Calculated properties

Formula  Method  Remark  Thermochemical threshold at 0 K [eV]
formation of the BaH⁺/H⁻ ion pair in electron collisions with free BaH2 molecules  PBE0-D3(BJ)//ωB97X-D3(BJ)  not checked against measurements  6.53